Computed values

## Tl3O4 in Fd-3m
r2SCAN results
density: 9.97 g/cm³
energy above competing phases: 34 meV/atom
cohesive energy: 3.26 eV/atom
states at Fermi level: 0.25 per eV per atom

## Zn3In2Te6 in C2
r2SCAN+rVV10 results
density: 5.70 g/cm³
energy above competing phases: 10 meV/atom
cohesive energy: 2.79 eV/atom

## shandite Ni3Pb2S2
r2SCAN results
density: 8.69 g/cm³
energy above competing phases: 7 meV/atom
states at Fermi level: 0.46 per eV per atom
experiment: density 8.867 g/cm³ (shandite, β, 298 K, X-ray density)

## orthorhombic BaP4Te2 in Pnma
r2SCAN+rVV10 results
density: 4.49 g/cm³
energy above competing phases: -27 meV/atom
cohesive energy: 3.70 eV/atom

## tetragonal LaPd2O4 in I4_1/a
r2SCAN results
density: 7.61 g/cm³
energy above competing phases: -33 meV/atom
cohesive energy: 5.12 eV/atom
states at Fermi level: 0.54 per eV per atom

## monoclinic Zr5Os in C2/m
r2SCAN results
density: 8.42 g/cm³
energy above competing phases: 36 meV/atom
cohesive energy: 6.25 eV/atom
states at Fermi level: 1.18 per eV per atom

## orthorhombic Sr2ZnSbP in Cmc2_1
r2SCAN+rVV10 results
density: 4.54 g/cm³
energy above competing phases: -2 meV/atom
cohesive energy: 3.45 eV/atom

## orthorhombic Sr4Pd5ZnP6 in Immm
r2SCAN results
density: 6.13 g/cm³
energy above competing phases: 45 meV/atom
cohesive energy: 4.04 eV/atom
states at Fermi level: 0.27 per eV per atom

## monoclinic Sr2Ge3O8 in C2/m
r2SCAN+rVV10 results
density: 5.32 g/cm³
energy above competing phases: 40 meV/atom
cohesive energy: 5.37 eV/atom

## chalcopyrite copper aluminum disulfide in I-42d
LDA results
density: 3.66 g/cm³
energy above competing phases: -37 meV/atom
experiment: density 3.45 g/cm³

## orthorhombic Ho2Mg3Ni2 in Cmmm
r2SCAN results
density: 5.86 g/cm³
energy above competing phases: -4 meV/atom
states at Fermi level: 0.58 per eV per atom

## trirutile magnesium bismuthate
r2SCAN results
density: 7.81 g/cm³
cohesive energy: 3.98 eV/atom

## ScPt2 in Fd-3m
r2SCAN results
density: 13.87 g/cm³
energy above competing phases: 206 meV/atom
cohesive energy: 6.14 eV/atom
states at Fermi level: 0.82 per eV per atom

## monoclinic Ba8Mn8O21 in Pm
r2SCAN+U results
density: 5.91 g/cm³
energy above competing phases: -1 meV/atom

## Nb2Te2Se in C2/m
LDA results
density: 7.97 g/cm³
energy above competing phases: 12 meV/atom
states at Fermi level: 0.30 per eV per atom

## Co2ZnGa in I4/mmm
r2SCAN results
density: 8.94 g/cm³
energy above competing phases: 49 meV/atom
cohesive energy: 3.51 eV/atom
states at Fermi level: 0.54 per eV per atom

## tetragonal Na2CdSnS4 in I-4
r2SCAN+rVV10 results
density: 3.25 g/cm³
energy above competing phases: 49 meV/atom
cohesive energy: 3.36 eV/atom

## tetragonal Fe5AlSi4 in P4/mmm
r2SCAN results
density: 6.71 g/cm³
energy above competing phases: 18 meV/atom
cohesive energy: 4.84 eV/atom
states at Fermi level: 0.19 per eV per atom

## Y6C3Te2 in C2/m
r2SCAN+rVV10 results
density: 5.34 g/cm³
energy above competing phases: -2 meV/atom
cohesive energy: 5.85 eV/atom
states at Fermi level: 0.30 per eV per atom

## orthorhombic Th3Co2Sn7 in Cmmm
r2SCAN results
density: 9.58 g/cm³
energy above competing phases: 23 meV/atom
cohesive energy: 4.59 eV/atom
states at Fermi level: 0.33 per eV per atom

## ScOsSi in P-62m, no spin
r2SCAN results
density: 9.52 g/cm³
cohesive energy: 6.49 eV/atom
states at Fermi level: 0.22 per eV per atom

## tetragonal Sc2OsPb in P4/mmm
r2SCAN+rVV10 results
density: 9.90 g/cm³
cohesive energy: 5.55 eV/atom
states at Fermi level: 0.24 per eV per atom

## rhombohedral MgGa2N2 in R-3m
r2SCAN results
density: 5.48 g/cm³
energy above competing phases: -1 meV/atom
cohesive energy: 4.05 eV/atom

## tetragonal Cd5Te4S in I-4
r2SCAN results
density: 5.56 g/cm³
energy above competing phases: 13 meV/atom
cohesive energy: 2.34 eV/atom